rhombohedral Y₂RuCo₃ (R3̄m, no. 166) by DFT-HSE06 -> total magnetic moment per atom 0.90 μB per atom
Lu2Sc3In2N7 (R3m) by DFT-r2SCAN -> average electron effective mass 0.47 m₀
RhSn2 (I4/mcm), -1% biaxial strain in the (001) plane by r2SCAN+D3(BJ) -> density of states within about 0.2 eV of the Fermi energy 0.372 states/eV per atom, strain energy 3.076 meV/atom, average in-plane stress (σxx + σyy)/2 (tensile > 0) -2.531 GPa
trigonal Ti₅NbAl₂C₄ (P3m1, no. 156) by SevenNet-l3i5 (machine-learned potential) -> G_Hill 87.37 GPa, E_Hill 223.3 GPa, elastic stiffness constant C11 312.6 GPa, elastic stiffness constant C12 115.7 GPa, elastic stiffness constant C13 96.59 GPa, elastic stiffness constant C33 270.9 GPa
orthorhombic MgZn₂Ga₃ (Cmmm, no. 65) by DFT-r2SCAN -> density of states within about 0.2 eV of the Fermi energy 0.324 states/eV per atom
trigonal Cd₂HgZn₃S₆ (P3m1, no. 156) by PET-MAD-S 1.6+D3(BJ) (machine-learned potential) -> average volume per atom 22.1 Å³/atom
TiV5 (P-3m1) by AM05 -> density of states within about 0.2 eV of the Fermi energy 1.740 states/eV per atom
monoclinic ordered InP₀.₂As₀.₄Sb₀.₄ (C2/m, no. 12) by MS-PBEl -> density of states within about 0.2 eV of the Fermi energy 0.500 states/eV per atom